Calculated properties

Within rev-vdW-DF2, HCOOH* dissociation to COOH* + H* on O/Mo(110) with 6.2 O atoms/nm² (1.12 nm² cell) (remark: this method missed its lab check on clean surfaces' barriers; the barrier may be too high, as the path starts above the reactants' lowest state; the layer rearranges into a higher form than its reference, and a lower one may exist) is found to have a reverse activation energy relative to the separately adsorbed products of 0.85 eV and a transition-state destabilization relative to the clean surface, both energies referenced to the gas (positive = less stable) of 0.43 eV.